{"formula": "isolated slab with 6 metal-atom layers built from bulk P42/nmc HfO2 in the (101) orientation", "case": "indexed using lattice constants 3.6 × 3.6 × 5.2 Å, uncoated, 1 V_O and 2 Hf-site Sm per lateral cell of 45 Å², dopants confined to the outermost cation plane", "xc": "r2SCAN on r2SCAN+rVV10 geometries", "remark": "not checked against measurements; the doped film is only metastable", "solution energy (taking up bixbyite Sm2O3 and giving off monoclinic HfO2) [eV per Sm]": -1.049, "change on doping in the vacuum-level step (face near the dopants minus far face) [eV]": -0.22}
{"formula": "intermediate in the aqueous cleavage of the Si-O bond of Si(NH2)2(OH)-OSiH3 (a cluster model of silicon oxynitride) by F⁻", "case": "3 further explicit waters, etchant at 1 mol/L, associative path; at this point: adduct", "xc": "B3LYP-D4/C-PCM", "Si-O distance (bond to the leaving group) [Å]": 1.779, "Si-F distance (new bond) [Å]": 1.764, "angle between the new bond and the bond to the leaving group [degrees]": 179}
{"formula": "non-crystalline InGaZnO4 formed by cooling at 270 kelvin per picosecond", "case": "Zn atom (bonded to 5 O; 2.54 Å from the defect) at interstitial H (charge -1; as a hydroxyl; nearest metals Ga at 2.3 Å, Ga at 2.3 Å, Zn at 2.4 Å, Zn at 2.5 Å and In at 3.2 Å)", "xc": "HSE06 on r2SCAN geometries", "remark": "such values missed their lab check; a learned potential made the glass; metals trap two of the electrons, and in HSE06 such forms are almost never as stable as charge +1; includes a lasting rearrangement of the glass; the sign means little, as η is near 1", "quadrupole coupling C_Q of ⁶⁷Zn [MHz]": -31.1}
{"formula": "gas-phase reaction AlH2Me → AlH + CH4", "xc": "ωB97M(2)//PBE0-D3(BJ)", "remark": "not checked against measurements", "reaction enthalpy at 298 K [kJ/mol]": 107.8}
{"formula": "β-Ga2O3", "case": "Ag_Ga, 6-fold O-coordinated Ga site, mean distance 2.00 Å, total magnetic moment 1 μB for q = +1 and 2 μB for q = 0", "xc": "DFT-HSE06", "remark": "such energies were too low in their lab check", "vertical emission energy if radiative (electron capture at charge +1) [eV]": 2.12, "vertical photoionization energy (electron release from charge 0) [eV]": 4.06}
{"formula": "Si2N2O", "sg": "Cmc2_1", "case": "B_Si–H_i pair, charge +1, spin 1/2, about C1 symmetry, nucleus: N with 1 B at 1.64 Å and 2 Si at 1.80 to 1.82 Å, with the most spin", "xc": "DFT-HSE06", "principal ¹⁴N hyperfine value (smallest in size) [MHz]": -7.62, "principal ¹⁴N hyperfine value (middle in size) [MHz]": -7.69, "principal ¹⁴N hyperfine value (largest in size) [MHz]": 103, "core-polarization part of the isotropic ¹⁴N hyperfine coupling [MHz]": -37.0}
{"formula": "gas-phase reaction Sb(SH)3 → Sb(SH)2 + SH", "xc": "PBE0-D3(BJ)", "Sb-S distance to the leaving ligand in the reactant [Å]": 2.430, "total Wiberg-Mayer bond order to the leaving ligand": 0.93, "relaxed force constant of the bond that breaks [N/m]": 169, "Bader charge on the leaving ligand in the reactant [e]": -0.41, "electronic dissociation energy to unrelaxed fragments [kJ/mol]": 260}
{"formula": "H2 adsorbed on the Cl-precovered (7.5 nm⁻²), Al/Ni-terminated NiAl(110) surface", "case": "surface cell area 0.94 nm²", "xc": "r2SCAN+rVV10//rev-vdW-DF2", "remark": "the same calculation in rev-vdW-DF2 missed its lab check on clean surfaces", "adsorption energy (negative if bound) [eV]": -0.41}
{"formula": "TiCl4 on GaN(0001) where there are three F to every four outermost Ga atoms", "case": "0.95 intact molecules per nm²", "xc": "r2SCAN+rVV10", "remark": "partly dissociated, with a bond stretched by over 18%; the slab has an unscreened polarization field; a bond of the surface opens", "shortest bond from adsorbate Cl to surface Ga [Å]": 2.30, "shortest bond from adsorbate Ti to surface F [Å]": 1.98, "largest change in Ti-Cl bond length on adsorption [Å]": 0.432}
{"formula": "Ag adatom on a free-standing 1H-WSe2 monolayer with a V_Se2 column vacancy (top and bottom Se of the same column missing)", "xc": "r2SCAN+rVV10", "remark": "this method missed its lab check", "binding energy (at its deepest site, against the free atom, positive if bound) [eV]": 2.24, "energy relative to the free atom (at the transition state for passing through) [eV]": 0.97, "energy relative to bulk Ag (at its deepest site) [eV]": 0.93, "energy relative to bulk Ag (at the transition state for passing through) [eV]": 4.13, "energy relative to an adatom on the pristine sheet (at its deepest site) [eV]": -1.53, "energy relative to an adatom on the pristine sheet (at the transition state for passing through) [eV]": 1.67}
{"formula": "acid hydrolysis of the Si-O bond in the silicon oxynitride cluster model Si(NH2)3-OSiH3 by aqueous H3O⁺", "case": "plus 3 explicit H2O, etchant conc. 1 M, proceeding associatively", "xc": "PBE0-D3(BJ)/SMD//B3LYP-D4", "remark": "this method missed its lab check", "Gibbs energy of the reactant complex relative to the separated reactants (25 °C) [kJ/mol]": -25.8, "Gibbs energy of the first transition state relative to the separated reactants (Si-O forms, 25 °C) [kJ/mol]": 0.9, "Gibbs energy of the first intermediate relative to the separated reactants (adduct, 25 °C) [kJ/mol]": -26.9, "Gibbs energy of the second transition state relative to the separated reactants (3 H transfers, 25 °C) [kJ/mol]": -8.9, "Gibbs energy of the second intermediate relative to the separated reactants (adduct, 25 °C) [kJ/mol]": -82.1, "Gibbs energy of the third transition state relative to the separated reactants (Si-O forms and 2 H transfers, 25 °C) [kJ/mol]": -18.5}
{"formula": "one Bi atom on a free-standing trigonal-prismatic (1H) NbS2 monolayer missing one S atom from its upper face", "xc": "RPBE on rev-vdW-DF2 geometries", "remark": "the same calculation in r2SCAN+rVV10 missed its lab check", "binding energy (at its deepest site, against the free atom, positive if bound) [eV]": 2.07, "energy relative to the free atom (at the transition state for passing through) [eV]": 2.46, "energy relative to an adatom on the pristine sheet (at its deepest site) [eV]": -0.17, "energy relative to an adatom on the pristine sheet (at the transition state for passing through) [eV]": 4.37}
{"formula": "initially clean TiN(100) after adsorption of 8.4 Cl atoms per nm²", "case": "reaction 1/2 Cl2(g) → Cl(surface), 0.71 nm² surface cell", "xc": "rev-vdW-DF2//r2SCAN+rVV10", "remark": "not checked against measurements", "mean reaction energy (from zero up to this coverage) [eV]": -2.05, "mean reaction energy (from 5.6 per nm² up to this coverage) [eV]": -1.56}
{"formula": "amorphous Al2O3 with a surface OH density of 7.2 nm⁻²", "case": "S atom (bonded to H and C, and to Al of the surface) of intact adsorbed MeSH, surface coverage 0.90 nm⁻²", "xc": "r2SCAN+rVV10", "remark": "one small patch, and a learned potential made the glass; the surface is metastable, as it has a lower form", "bond length S-H [Å]": 1.34, "bond length S-C [Å]": 1.82, "bond length S-Al (to the surface) [Å]": 2.56, "height above the adsorbate-free surface's top heavy atom [Å]": 0.4}
{"formula": "polar orthorhombic (Pca21) ZrO2 with Ce on 6.25% of the cation sites", "case": "(111) film, 0% biaxial strain, one Zr30Ce2O64 SQS", "xc": "r2SCAN+rVV10", "remark": "not checked against measurements", "mean static permittivity (at fixed strain)": 26.4, "static permittivity normal to the film (at fixed strain)": 26.5, "mean optical permittivity": 5.19, "static permittivity along the long axis a (at fixed strain)": 22.4, "static permittivity along b (at fixed strain)": 28.1, "static permittivity along the polar axis c (at fixed strain)": 28.8}
{"formula": "V_O with added N near the a-Al2O3/a-InGa3Zn2O8 interface", "case": "a-Al2O3 side of interface 1, d = 1.2 Å", "xc": "DFT-r2SCAN", "remark": "one site in one model; the glass itself may hold the carrier; the same calculation in HSE06 missed its lab check", "transition level above valence band of amorphous InGa3Zn2O8 (+1/0) [eV]": 0.88, "transition level above valence band of amorphous InGa3Zn2O8 (0/-1) [eV]": 1.14}
{"formula": "aqueous-phase rupture of the W–O linkage in WO2(OH)-OWO2OH, a cluster mimicking WO3, by a pair of HF molecules", "case": "via initial addition of the incoming ligand to the metal, 1 M etchant as a preformed complex, 3 added explicit waters", "xc": "ωB97M-V/SMD//B3LYP-D4", "remark": "this method missed its lab check; rough, as its top isn't a saddle; the metal has fewer neighbors than in many solids, so may react far more easily than its film; the metal may hold too few waters; ωB97M-V's barriers on metals are below measured ones; forms with a further bridge, which can be much lower, were left out", "gas-phase electronic part of the Gibbs energy barrier at 25 °C [kJ/mol]": 3.8, "continuum solvation part of the Gibbs energy barrier at 25 °C [kJ/mol]": 42.4, "zero-point part of the Gibbs energy barrier at 25 °C [kJ/mol]": -2.8, "thermal enthalpy part of the Gibbs energy barrier at 25 °C [kJ/mol]": -1.3, "entropic (-TΔS) part of the Gibbs energy barrier at 25 °C [kJ/mol]": 4.4}
{"formula": "amorphous SiOCN (hydrogen content 11 at.%, cell composition Si40O40N18C10H14)", "case": "reaction Si-O + H2O → Si-OH + H-O of one molecule with one Si-O bond, product of attack on Si bonded to 3 O and 1 N at one representative 1.62 Å bond, displacing O bonded to 2 Si at 120° to that bond", "xc": "r2SCAN+rVV10", "remark": "the glass is a bond-switching model; the attacked bond doesn't fully break", "Bader charge of the attacked Si [e]": 3.22, "Bader charge of the leaving O [e]": -1.53, "Bader charge of the molecule's O [e]": -1.41, "Bader charge of the transferred H [e]": 0.67}
{"formula": "near-interface oxygen vacancy in a-Al2O3/a-InGaZnO4", "case": "layer: amorphous InGaZnO4, distance from interface 2: 0.7 Å, bonded atoms: 1 Al + 1 Ga + 1 In", "xc": "DFT-HSE06", "remark": "one site in one model; one charge is only metastable; not converged with the cell's size; a lower structure may be missing; this method missed its lab check; includes rebonding", "vertical level above valence band of amorphous InGaZnO4 (charge +1 to +2) [eV]": 0.58, "relaxation energy after the vertical transition (charge +1 to +2) [eV]": 3.60, "mass-weighted displacement ΔQ between the charge states (+2/+1) [amu^½ Å]": 17.4}
{"formula": "wurtzite AlN carrying Mg on the cation sublattice at 4.17% site occupancy and O on the anion sublattice at 4.17% site occupancy", "case": "σ = 0, Al46Mg2N46O2 SQS (one configuration), homogeneous P reversal, wurtzite → h-BN-like → inverted wurtzite", "xc": "DFT-r2SCAN", "remark": "not checked against measurements", "switching barrier [meV per formula unit]": 209.4, "energy of the reversed state relative to the start, with the dopants left in place [meV per formula unit]": -0.1}
{"formula": "*SiI3N(CH3)2 → *N(CH3)2 + *SiI3 on the Si-terminated (112) facet of tetragonal-phase WSi2", "xc": "harmonic transition-state theory on optB88-vdW//rev-vdW-DF2", "remark": "the same calculation in rev-vdW-DF2 missed its lab check on barriers; only an estimate, as no saddle converged; further bonds break past the saddle", "log10 of the forward rate constant in s⁻¹ (200 °C)": 9.6, "log10 of the forward rate constant in s⁻¹ (300 °C)": 10.1, "log10 of the forward rate constant in s⁻¹ (400 °C)": 10.4, "log10 of the backward rate constant in s⁻¹ (300 °C, per site at unit coverages)": -2.3, "log10 of the reaction probability per collision from the gas (300 °C)": 0.0}
{"formula": "Ir", "sg": "Fm-3m", "case": "carbon atoms inserted at random interstitial positions, 5.8 defects per 100 lattice sites", "xc": "DFT-PBEsol", "root-mean-square displacement of the atoms from their lattice sites [Å]": 0.07, "largest principal strain against the perfect crystal at equal volume (in any cell, uncertain by up to 2 points) [%]": 0.1, "mean number of Ir neighbors of an interstitial": 6}
{"formula": "SiF2-Si bond cleavage on model Si(100) (edge of a Si10 cage, H caps, etchant: F⁻, solvent: water)", "case": "plus 3 explicit H2O, etchant conc. 1 M, proceeding associatively", "xc": "LC-ωPBE-D3(BJ)/SMD//B3LYP-D4", "remark": "this method missed its lab check; the change with temperature is unreliable", "log10 of the Eyring rate per bond in s⁻¹ (80 °C, 1 mol/L of etchant)": 1.2}
{"formula": "the reaction CH3C(CH2)CH3* → CH3C(CH2)CH2* + H* on Mo(321)", "xc": "harmonic transition-state theory on rev-vdW-DF2", "remark": "this method missed its lab check on barriers", "log10 of the forward rate constant in s⁻¹ (200 °C)": 11.0, "log10 of the forward rate constant in s⁻¹ (300 °C)": 11.3, "log10 of the forward rate constant in s⁻¹ (400 °C)": 11.5, "log10 of the backward rate constant in s⁻¹ (300 °C, per site at unit coverages)": 2.6, "log10 of the reaction probability per collision from the gas (300 °C)": 0.0}